Calculated properties

Sr2Pb4TeSe5 (space group C2) by DFT-HSE06 => mean distance from Te to its 6 nearest neighbours 3.223 Å, mean distance from Se to its 6 nearest neighbours 3.121 Å
monoclinic Y8Bi2Te3S3 (space group C2/m) by DFT-r2SCAN => mean distance from Te to its 6 nearest neighbours 3.088 Å, mean distance from S to its 6 nearest neighbours 2.924 Å
monoclinic SrMg5Te6 (space group C2/m) by DFT-HSE06 => mean distance from Te to its 6 nearest neighbours 3.037 Å
Mg4Pb4TeS3Se4 (space group P1) by DFT-HSE06 => mean distance from Te to its 6 nearest neighbours 3.039 Å